r2SCAN run on Ag5MgBeAl5Te12 in P1, (134) surface finished: surface energy = 0.36 J/m2
r2SCAN run on ScTa3N6 in Ia-3, (111) face finished: surface energy = 1.30 J/m2
r2SCAN run on LiSiB6 in R-3m, (10-14) face (remark: may be polar) finished: surface energy = 2.14 J/m2
r2SCAN run on K2TaNbO6 in Amm2, (110) face finished: surface energy = 1.21 J/m2
r²SCAN+rVV10 run on (CO2)(TeF6) in P2/m, (101) face finished: surface energy = 0.12 J/m2
r2SCAN run on Nd(OH)3 in P6_3/m, (21-30) face finished: surface energy = 0.47 J/m2
r2SCAN run on Ag5CdBeAl5Te12 in C2, (12-2) face finished: surface energy = 0.34 J/m2
r2SCAN run on Re2O7 in P2_1/m, (001) face finished: surface energy = 0.07 J/m2
r2SCAN run on In34WN36 in P3, (10-11) face (remark: may be polar) finished: surface energy = 1.74 J/m2
r²SCAN+D4 run on Ta2Sb3S4 in P21/m, (001) surface finished: surface energy = 0.16 J/m2
r2SCAN run on NiPt3Al4 in R3, (3-1-21) surface, no spin finished: surface energy = 1.86 J/m2
r2SCAN run on Pd2W2Mo3N3 in P3m1, (0001) face finished: surface energy = 1.58 J/m2
r²SCAN+rVV10 run on Mg3Se2S in P-3m1, (01-12) face finished: surface energy = 0.55 J/m2
r2SCAN run on NiRh2Bi6 in Cm, (001) face, no spin finished: surface energy = 0.19 J/m2
r²SCAN+rVV10 run on In5Te6 in C2/m, (130) face finished: surface energy = 0.45 J/m2
r²SCAN+rVV10 run on CsTh2P3 in P-3m1, (0001) face finished: surface energy = 0.52 J/m2
r2SCAN run on Si15C16P in Pm, (010) face finished: surface energy = 2.33 J/m2
r²SCAN+rVV10 run on CdS in P63/mmc, (11-22) surface (remark: perhaps lowered by a distortion) finished: surface energy = 0.87 J/m2
r2SCAN run on ScMoGe in Pnma, (210) surface finished: surface energy = 1.76 J/m2
r2SCAN run on Zn23SiS24 in Cm, (110) face finished: surface energy = 0.57 J/m2
r²SCAN+rVV10 run on KNaBi2Te4 in R-3m, (0001) face finished: surface energy = 0.43 J/m2
r²SCAN+rVV10 run on Cs8Pb7HgBr24 in P-1, (1-11) face finished: surface energy = 0.28 J/m2
r2SCAN run on FePt2Cu in P4/mmm, (212) surface finished: surface energy = 2.01 J/m2
r2SCAN run on CaBeAlPN4 in P31, (10-11) surface (remark: may be polar) finished: surface energy = 1.98 J/m2